Calculated properties

According to r2SCAN+SOC, orthorhombic NbAu (Pmma, No. 51) (remark: doubtful) has a mean Fermi velocity of 4.270 10⁵ m/s.